Computed values

GaAsO3 (space group R3m, no. 160) was studied in r²SCAN+D4, where its density equals 5.20 g/cm³ and its energy above competing phases equals 84 meV/atom.
Within r2SCAN meta-GGA, ordered PtSn0.5Si0.5 (space group P212121, no. 19) is found to have a volume of 18 Å³ per atom.
LiPdCrF6 (space group P-31c, no. 163) was studied in DFT (PBE), where its energy of formation equals -2.2 eV per atom.
ZrCrSi (space group P4/nmm) (no spin) was studied in DFT (PBE), where its volume equals 16 Å³ per atom.
Within r2SCAN meta-GGA, Mg2TcO4 (space group Imm2, no. 44) is found to have a largest atomic moment of 1.39 μB, a magnetisation of 0.00 T and a lead of parallel spins over the best other order of -106 meV per magnetic atom.
L12 HfAl3 was studied in r2SCAN meta-GGA, where its shear modulus equals 71 GPa and its Young's modulus equals 177 GPa.
bismuthinite (Bi2S3) (space group Pnma) was studied in r2SCAN meta-GGA, where its net moment equals 0.0 μB per atom.
Np3Zr2Si4 (space group P21/c, no. 14) was studied in r2SCAN meta-GGA, where its net moment equals 1.6 μB per atom.